Simulation summary

Q: What does r2SCAN+rVV10 give for GaBi [P4/nmm]?
A: The absorption cross section per unit volume of a small sphere in water from 400 to 700 nm is 8.7 μm²/μm³ and the absorption cross section per unit volume of a small sphere in water from 700 to 1350 nm is 2.3 μm²/μm³.

Q: What does DFT (r2SCAN) give for Mg5Zr [P4/mmm]?
A: The absorption cross section per unit volume of a small sphere in water from 400 to 700 nm is 9.0 μm²/μm³ and the absorption cross section per unit volume of a small sphere in water from 700 to 1350 nm is 2.6 μm²/μm³.

Q: What does DFT (r2SCAN) give for YScPdAg [F-43m]?
A: The absorption cross section per unit volume of a small sphere in water from 400 to 700 nm is 33 μm²/μm³ and the absorption cross section per unit volume of a small sphere in water from 700 to 1350 nm is 8.5 μm²/μm³.

Q: What does DFT (r2SCAN) give for V5Al2C3 [R-3m]?
A: The absorption cross section per unit volume of a small sphere in water from 400 to 700 nm is 11 μm²/μm³ and the absorption cross section per unit volume of a small sphere in water from 700 to 1350 nm is 5.6 μm²/μm³.